Within PBEsol, wurtzite AlN in P6₃mc, no. 186 (under biaxial strain of -2.25% in the (0001) plane) is found to have a calculated bandgap of 4.47 eV. Experimentally, unstrained AlN (2H, P63mc) has a band gap of 6.2 eV (direct).
alpha-CuGaO₂ (+2% biaxial strain parallel to (0001), zero out-of-plane strain) was studied in LDA, where its strain-induced change in total energy equals 6.538 meV atom⁻¹.
Within PBEsol, Ir₃Sn₂S₂ in R3̄m, no. 166 is found to have a formation energy per atom of -0.31 eV/atom.
Within MS2, TaHfWC3 in I4mm (on the lattice of TaNbWC3) is found to have a DOS near EF (about ±0.2 eV) of 0.308 states/eV per atom.
TiAgCuAl in P4mm, no. 99 was studied in PBEsol, where its length of lattice vector a equals 2.838 angstrom, its unit cell dimension c equals 7.316 angstrom, its ρ equals 6.937 g cm⁻³ and its mean nearest-neighbour distance equals 2.633 angstrom.
Within PBEsol, TiHfCAs in P4/mmm, no. 123 (remark: without LO-TO splitting) is found to have a highest Γ-point phonon frequency of 484 cm⁻¹.
Within RPBE, Ga₂SbP₃ in I4̄m2, no. 119 is found to have a DOS near EF (about ±0.2 eV) of 0.401 states/eV per atom.
ScAlN₂ in P3m1, no. 156 (under biaxial strain of +1.2% in the (0001) plane) was studied in LDA, where its average volume per atom equals 11.9 A^3/atom.